Calculated properties

We ran r2SCAN on ordered Ti2Sn0.5Si0.5C in P-6m2 and found that its mean imaginary part of the interband dielectric function from 800 to 2500 nm is 26.

When Ni5PdS8 in F-43m is calculated with r2SCAN, the mean imaginary part of the interband dielectric function from 800 to 2500 nm is 33.

When LaN3O9 in P21/c is calculated with r2SCAN+rVV10, the E_above_hull is 0.0 meV atom⁻¹, the energy of cohesion is 4.49 eV per atom and the density ρ is 3.05 g/cm³.

We ran r2SCAN on B4O9Sn3 in P21/c and found that its electron occupation of the 2p subshell per oxygen atom is 4.9 and its centroid of the occupied O 2p PDOS (E_VBM = 0) is -4.51 eV.

When La8InAl2 in Immm is calculated with r2SCAN, the mean Bader effective charge QB of La is 0.62 e, the mean Bader effective charge QB of In is -1.72 e and the mean Bader effective charge QB of Al is -1.62 e.

We ran r2SCAN+U on CoO6PtTe in P42nm and found that its electron effective mass for density of states calculations is 0.57 mₑ, its Nc at 300 K is 1.1e+19 cm⁻³, its energy separation to the next conduction band of the same spin is 0.37 eV, its hole mass is 10 mₑ, its mdh* is 13 mₑ and its valence band effective density of states Nv at 300 K is 1.1e+21 cm⁻³.

When LaFe4Cm3O12 in Pm is calculated with r2SCAN+U, the cell volume per atom is 12 Å3/atom.

When PS3U4 in R-3m is calculated with r2SCAN, the absolute local spin moment on U including SOC is 1.98 μ_B and the total ms (with SOC) is 9.25 μB per formula unit.

When CCl2Eu2N2 in C2/m is calculated with r2SCAN, the electron effective mass for density of states calculations is 2.5 mₑ, the Nc at 300 K is 9.7e+19 cm⁻³, the energy separation to the next conduction band of the same spin is 0.27 eV, the absolute energy difference between the majority- and minority-spin conduction band edges is 0.41 eV, the hole mass is 21 mₑ and the mdh* is 9.8 mₑ.

When MoP2Ru3 in Pmc21 is calculated with r2SCAN, the Vzz at the Mo nucleus is -13.5 ×10²¹ V/m², the Mo quadrupolar asymmetry parameter ηQ is 0.45, the magnitude of e²qQ/h at the Mo site is 7.17 MHz and the highest Mo NQR frequency is 2.07 MHz.

We ran r2SCAN on K3S10V5 in P1 and found that its me* at 10° from a is 2.9 mₑ and its electron effective mass at 9° from [10−1] is 3.8 mₑ.

We ran r2SCAN on As2BiSc4 in Cmcm and found that its spectral reflectance R(λ) at 450 nm is 41 %, its spectral reflectance R(λ) at 550 nm is 43 %, its spectral reflectance R(λ) at 633 nm is 40 % and its spectral reflectance R(λ) at 650 nm is 39 %.

When Br5Cs2IZr in I4mm is calculated with r2SCAN+rVV10, the ΔHf is -1.8 eV per atom.

We ran r2SCAN on P2SY3 in P-3m1 and found that its Vzz at the P nucleus is 0.57 ×10²¹ V/m², its P quadrupolar asymmetry parameter ηQ is 0.00, its Vzz at the S nucleus is -1.07 ×10²¹ V/m², its S quadrupolar asymmetry parameter ηQ is 0.00, its magnitude of e²qQ/h at the S site is 1.80 MHz and its highest S NQR frequency is 0.901 MHz.

When LaHfIr in P4/nmm is calculated with r2SCAN, the ΔHf is -0.8 eV per atom.

We ran r2SCAN on CuTiF6 (copper(II) hexafluorotitanate) in P-1 and found that its elastic constant C44 is 34.6 GPa, its elastic constant C55 is 35.3 GPa, its elastic constant C66 is 26.5 GPa, its elastic constant C14 is 17.2 GPa, its elastic constant C15 is -2.0 GPa and its elastic constant C16 is 4.3 GPa.

We ran r2SCAN on Sr3Pd2Sn9 in Immm and found that its optical absorption per unit volume of a small spherical particle in water between 400 and 700 nm is 15 μm²/μm³ and its optical absorption per unit volume of a small spherical particle in water between 700 and 1350 nm is 4.7 μm²/μm³.

When Al2Sr3Zn2 in Pbcm is calculated with r2SCAN, the cell volume per atom is 28 Å3/atom.

We ran r2SCAN on Au6GaGe2 in C2/m and found that its partial DOS of Au 5d states at EF per eV and Au atom is 0.11, its partial DOS of Ga 4s states at EF per eV and Ga atom is 0.11, its partial DOS of Ga 4p states at EF per eV and Ga atom is 0.37, its partial DOS of Ge 4s states at EF per eV and Ge atom is 0.094 and its partial DOS of Ge 4p states at EF per eV and Ge atom is 0.51.

We ran r2SCAN on GaPd6Zr in P4/mmm and found that its bulk modulus is 179 GPa.

We ran r2SCAN on BaF3 in P21/m and found that its elastic constant C11 is 84.8 GPa, its elastic constant C12 is 17.3 GPa, its elastic constant C13 is 36.8 GPa, its elastic constant C22 is 111 GPa, its elastic constant C23 is 55.8 GPa and its elastic constant C33 is 65.0 GPa.

When Mg2PtCu in Fm-3m is calculated with r2SCAN, the real part of the dielectric function at 633 nm is -12 and the imaginary part of the relative permittivity at 633 nm is 8.3.

We ran r2SCAN on Ni2RhTi3 in P4/mmm and found that its mean imaginary part of the interband dielectric function from 800 to 2500 nm is 46.

When Eu2F8U in I4/mmm is calculated with r2SCAN+U, the daylight transmittance of a 10 nm film is 98 %, the spectral width of the hyperbolic regime is 0.00 eV and the mean imaginary part of the interband dielectric function from 800 to 2500 nm is 0.04.